{"formula": "WC", "sg": "P-6m2", "case": "WC prototype, relaxed (0001)[1-100] shear at constant hydrostatic pressure P = −2 GPa, stress and strain referenced to the unsheared state at that pressure", "xc": "DFT (r2SCAN)", "stiffness of the softest long-wavelength acoustic wave (at 14% shear strain) [GPa]": 56.4}